Simulation summary

Within PET-OMat-S (machine-learned potential), MgGeN2 (I-42d) (-2.4% biaxial strain in the (110) plane) is found to have an energy relative to the unstrained cell of 11.94 meV/atom and a mean in-plane stress, positive in tension of -6.468 GPa.

LaTiNO2 (I212121) was studied in MACE-MPA-0+D3(BJ) (machine-learned potential), where its volume equals 12.3 Å³ per atom.